First-principles data

1. TiN(111), with a full layer of NH in the places of the next N, Cl atom (in Cl3Ti; bonded to Ti; accepting an H bond from N; Cl-Ti 2.43 Å) of the adsorbed product of the step N-H* + TiCl4 → N-TiCl3* + HCl, coverage 1.08 per nm²: RPBE ΔSCF on r2SCAN+rVV10 geometries (remark: not checked against measurements; an idealized termination; the product may have lower forms) core-level Cl 2p3/2 binding-energy shift (relative to Cl bonded to Ti in gaseous TiCl4, after adding the adsorbate-free surface's work function) -6.02 eV
2. gas-phase reaction InH2(OMe) → InH3 + HCHO: ωB97M-V//PBE0-D3(BJ) (remark: not checked against measurements) reaction enthalpy at 298 K 118.5 kJ/mol, Gibbs energy of reaction at 298 K and 1 bar 80 kJ/mol, Gibbs energy of reaction at 500 K and 1 bar 53 kJ/mol, Gibbs energy of reaction at 700 K and 1 bar 26 kJ/mol
3. amorphous In-Ga-Zn oxide (In:Ga:Zn = 2:2:1), 98 O atoms, defect-free, quenched sample 2: HSE06 on r2SCAN geometries (remark: such values missed their lab check; a learned potential made the glass) mean size of the quadrupole coupling C_Q of ¹⁷O (over all) 4.22 MHz, mean size of the quadrupole coupling C_Q of ¹⁷O (over the 65 bonded to 3 metals) 5.05 MHz, mean size of the quadrupole coupling C_Q of ¹⁷O (over the 31 bonded to 4 metals) 2.61 MHz
4. amorphous Al2O3 with 7.2 OH per nm², etch step *Al + *OH + HBr(g) → *Al-Br + H2O(g) (HBr turning OH into H2O), 1.11 nm² cell: rev-vdW-DF2//r2SCAN+rVV10 (remark: not checked against measurements; a better way to the gas may need less; one patch of a glass that a learned potential made; other bonds change too; the surface is metastable, as it has a lower form) desorption energy of the gaseous product 0.47 eV
5. zinc-blende BP (space group F-43m), interstitial Mg, charge +2: HSE06 (remark: from a small supercell, whose images affect the defect strongly) distance from Mg to B (the 4 nearest B) 2.07 Å, stretching force constant between Mg and B (the 4 nearest B) 9.0 eV/Å², distance from Mg to P (the 6 nearest P) 2.38 Å, stretching force constant between Mg and P (the 6 nearest P) 7.2 eV/Å²
6. clean (001) surface of C54-TiSi₂, reaction BuSH → C4H9S* + H* (by C-H scission; BuSH = butanethiol), 1.57 nm² surface unit cell: RPBE//r2SCAN+rVV10 (remark: r2SCAN+rVV10 missed its lab check on barriers; other bonds change too; the slab has a lower form) activation barrier (from the adsorbed state) 1.21 eV, transition-state energy (relative to the separated reactants) 0.98 eV
7. non-crystalline In-Zn oxide of metal composition In:Zn = 1:3, O atom (bonded to 3 In and 1 Zn; 2.71 Å from the defect) at interstitial H (charge -1; as H on metal; nearest metals Zn at 1.6 Å, Zn at 1.7 Å, In at 2.7 Å, Zn at 2.7 Å and In at 2.8 Å): HSE06 on r2SCAN geometries (remark: such values missed their lab check; a learned potential made the glass; usually not the lowest form at this charge) quadrupole coupling C_Q of ¹⁷O 3.09 MHz
8. monoclinic HfO2 (space group P21/c), Nb on Hf's site, charge +1, no free-carrier scattering, 1e20 defects/cm³, averaged over directions: r2SCAN + T-matrix and Boltzmann transport (remark: this method missed its lab check on dopants that give free carriers; the defect's scattering is probably a little low; the host's anharmonic force constants fit less well than usual) lattice thermal conductivity at 300 K (with only the defect's force-constant change) 12.7 W/(m K)
9. freestanding ZrO₂ membrane with (101) faces and 12 cation layers, derived from the polar oIII polymorph (Pca2_1), bulk P ∥ c, clean slab, +/− faces set by P as cut: r2SCAN+rVV10 (remark: not checked against measurements; the film left that phase as it relaxed, and what it became depends on the search; the k-mesh can miss a band edge) ionisation energy (polarization's positive face) 6.42 eV, ionisation energy (polarization's negative face) 6.41 eV, electron affinity (polarization's positive face) 2.43 eV, electron affinity (polarization's negative face) 2.42 eV, calculated band gap (counting any surface states) 4.0 eV
10. Mo(110) slab with a p(2×1) array of O adatoms in threefold-coordinated hollows (½ monolayer), S atom (in CH3S; bonded to C, and to 3 Mo of the surface) of reacted MeSH (split into CH3S (on Mo) and H (on Mo)), surface coverage 0.89 nm⁻²: r2SCAN ΔSCF on r2SCAN+rVV10 geometries (remark: its lab check passed, but had no case like this; other products may be lower) core-level S 2p3/2 binding energy (from the Fermi level, calibrated to one measured line) 162.29 eV
11. F–Ga pair (neutral atoms, isolated), lowest state found, head-on (180° c.m. scattering), c.m. energies: scalar-relativistic CCSD(T) (remark: not checked against measurements) distance of closest approach (at 1 eV) 1.295 Å, distance of closest approach (at 3 eV) 1.257 Å, distance of closest approach (at 10 eV) 1.165 Å, distance of closest approach (at 30 eV) 1.025 Å, distance of closest approach (at 100 eV) 0.822 Å, distance of closest approach (at 300 eV) 0.604 Å
12. MoS₂/WS₂/MoS₂ sandwich structure in the AbA/BcB/CaC configuration (bottom/middle/top), stacking listed bottom to top, anions in uppercase, layers strained to a common in-plane lattice constant: HSE06 on r2SCAN+rVV10 geometries (remark: not checked against measurements) calculated band gap 1.4 eV
13. C migration along a Σ3 [11̄0](112) symmetric tilt boundary of bcc-W: PBEsol (remark: the same calculation in r2SCAN missed its lab check) energy of the substitutional C above the most stable state of C there 2.49 eV, energy of the interstitial C above the most stable state of C there 0.00 eV
14. subsurface interstitial B under the Pt(111) surface, 2.1 B atoms/nm², most stable site 2.15 to 4.3 Å deep: rev-vdW-DF2 largest displacement of a host atom 0.19 Å, strain energy of the host lattice 0.58 eV
15. gas-phase reaction Cu(OAc) → Cu + OAc: a collision-limit estimate on ωB97M-V//PBE0-D3(BJ) (remark: not checked against measurements) log10 of an upper bound on the high-pressure rate constant in s⁻¹ (200 °C) -22.3, log10 of an upper bound on the high-pressure rate constant in s⁻¹ (300 °C) -15.6, log10 of an upper bound on the high-pressure rate constant in s⁻¹ (400 °C) -10.8
16. non-crystalline Ga-Zn oxide of metal composition Ga:Zn = 1:2, O atom (neighbours Zn at 1.94 Å (which has 4 O), Zn at 1.99 Å (4 O), Zn at 2.00 Å (4 O), Zn at 2.00 Å (4 O)), non-defective cell, melt-quench realization 2: LAK ΔSCF on r2SCAN geometries (remark: not checked against measurements; a learned potential made the glass) core-level O 1s binding-energy shift (relative to its element's mean in the defect-free film) -0.02 eV
17. alpha-quartz SiO₂, silicon-site beryllium, spin-polarized, total moment 1 μB at charge state +1 and 0 μB at charge state 0: r2SCAN (remark: the same atoms are lower as another defect; the spin is unsure; this method missed its lab check) transition level above valence band (+1/0) 0.14 eV, transition level below conduction band (+1/0) 6.46 eV
18. adsorbate-free InP(110), reaction Ga(C2H5)3(g) → Ga(C2H5)2* + C2H5* (dissociative adsorption; Ga(C2H5)2 goes to the P atom and C2H5 to the In atom) at two top atoms that surface each other across a trough (bare In and bare P), surface cell area 1.47 nm²: transition-state theory on r2SCAN+rVV10 (remark: this method missed its lab check on barriers) log10 of the rate constant of crossing the barrier in s⁻¹ (from the adsorbed state, 400 °C) 11.7, log10 of the rate constant of crossing the barrier in s⁻¹ (from the adsorbed state, 550 °C) 11.9, log10 of the rate constant of crossing the barrier in s⁻¹ (from the adsorbed state, 700 °C) 12.1
19. Mg/Zr co-substituted wurtzite AlN with cation-site fractions of 8.33% Mg and 8.33% Zr, (0001) thin film under -3% biaxial strain, one quasirandom Al₄₀Mg₄Zr₄N₄₈ supercell: r2SCAN+rVV10 (remark: not checked against measurements) longitudinal sound speed along c at open circuit 10.52 km/s
20. surface decomposition of SiHI₃* to SiHI₂* + I* on the Si termination of Mo₃Si(110): RPBE//rev-vdW-DF2 (remark: not checked against measurements) reaction energy (each species adsorbed separately) -0.58 eV
21. bare Si(100), with buckled dimers (p(2×2)), I atom (in H2ISi; bonded to Si, and to Si of the surface) of reacted SiH2I2 (split into H2ISi (on Si) and I (on Si)), coverage 0.85 per nm²: PBEsol ΔSCF on r2SCAN+rVV10 geometries (remark: its lab check passed, but had no case like this; other products may be lower) core-level I 3d5/2 binding energy (from the vacuum level of the adsorbate-free surface, calibrated to one measured line) 625.70 eV
22. gas-phase reaction Mo(CO)5(N2) → Mo(CO)5 + N2: CCSD(T)//PBE0-D3(BJ) bond dissociation enthalpy at 298 K 81.1 kJ/mol
23. β-Si₃N₄(0001) carrying NH₂ at 6.0 per nm² and NH at 6.0 per nm², with 6.0 NH₂ per nm² converted to Cl, reaction NH2(surface) + HCl(g) → Cl(surface) + NH3(g), surface unit cell of 1.50 nm²: rev-vdW-DF2//r2SCAN+rVV10 (remark: not checked against measurements) mean reaction energy (from zero up to this coverage) -0.34 eV, mean reaction energy (from 4.0 per nm² up to this coverage) -0.23 eV
24. Al5W (space group P6322), Al vacancy, site of multiplicity 6 and symmetry .2.: RPBE + dilute-defect thermodynamics (remark: the same calculation in r2SCAN missed its lab check on diffusion in compounds) effective (Arrhenius) formation energy at 300 °C (stoichiometric crystal) 1.29 eV, effective (Arrhenius) formation energy at 300 °C (0.2 at.% excess Al) 1.50 eV, effective (Arrhenius) formation energy at 300 °C (0.2 at.% excess W) 1.01 eV
25. intermetallic Al₃Zr (space group I4/mmm), random distribution of Zr on the Al sublattice, D023 phase, concentration of 16% on the Al sublattice, or 12.0 per 100 total lattice sites, no thermal vibrations, isotropic average: r2SCAN + Kubo-Greenwood on PBEsol geometries (remark: not checked against measurements) residual resistivity 166 μΩ cm, residual resistivity per defect concentration 14 μΩ cm per % of sites
26. aqueous [Ta(O2)2(OH)2(H2O)]⁻, distorted pentagonal bipyramidal, singlet, ligand bound by 4 O; ligand, in any protonation state: peroxide: ωB97M-V/SMD//B3LYP-D4 with no outer waters lowest Wiberg bond order from Ta to the ligand's O 0.65, highest Wiberg bond order from Ta to the ligand's O 0.69, lowest Wiberg bond order from Ta to hydroxide 0.73, highest Wiberg bond order from Ta to hydroxide 0.90, Wiberg bond order from Ta to water 0.25
27. wurtzite Al₀.₇₅Sc₀.₂₅N:Hf with 6.25% cation-site substitution and 2.08% of cation sites vacant for charge compensation, (0001) thin film under -1% biaxial strain, one quasirandom Al₃₂Sc₁₂Hf₃N₄₈ supercell: PBEsol (remark: the same calculation in r2SCAN+rVV10 missed its lab check) electromechanical coupling kt² 20.4 %
28. an O vacancy with 2 N in place of 2 O beside it near the interface of amorphous HfO2 on amorphous In2O3, 2.0 Å into the amorphous HfO2 from interface 1: HISS (remark: one site in one model; a metastable level in HSE06; the same calculation in HSE06 missed its lab check) transition level above valence band of amorphous In2O3 (+2/+1) 2.72 eV, transition level above valence band of amorphous In2O3 (+1/0) 2.78 eV
29. gaseous XeF4⁺, doublet, cation of: xenon tetrafluoride: ωB97X-D3(BJ) Xe-F distance (center to ligand) 1.869 Å, smallest F-Xe-F angle 89 degrees, largest F-Xe-F angle 162 degrees
30. zinc-blende BAs, arsenic-site nitrogen, charge q = 0, n_def = 1×10²⁰ cm⁻³: HSE06 (partly with r2SCAN force constants) + T-matrix and Boltzmann transport (remark: the same calculation in r2SCAN missed its lab check) mean phonon-defect scattering rate from the force-constant change alone (1.5 THz) 0.022 ns⁻¹, mean phonon-defect scattering rate from the force-constant change alone (2 THz) 0.072 ns⁻¹, mean phonon-defect scattering rate from the force-constant change alone (3 THz) 0.54 ns⁻¹, mean phonon-defect scattering rate from the force-constant change alone (4 THz) 2.7 ns⁻¹, mean phonon-defect scattering rate from the force-constant change alone (6 THz) 28 ns⁻¹, mean phonon-defect scattering rate from the force-constant change alone (8 THz) 72 ns⁻¹
31. rutile-structured TiO₂ with 2 aluminum substituted for titanium and 1 missing oxygen atom per 16 formula units, lowest-energy configuration found, (001) film under +2% biaxial strain, space group Cm, ideal rutile axes with a ≤ b: LDA (remark: not checked against measurements; the rutile cell can't hold a distortion that may lower it; undoped rutile TiO2 comes out much too soft; includes local shifts around the defects) mean polar displacement of Ti along a 0.034 Å, mean polar displacement of Ti along b 0.034 Å, mean polar displacement of Ti along c 0.020 Å
32. gas-phase reaction ZnCl(OtBu) → ZnCl(OH) + Me2C=CH2: transition-state theory on r2SCAN-D4//PBE0-D3(BJ) (remark: not checked against measurements) log10 of the high-pressure rate constant in s⁻¹ (200 °C) -10.6, log10 of the high-pressure rate constant in s⁻¹ (300 °C) -6.3, log10 of the high-pressure rate constant in s⁻¹ (400 °C) -3.2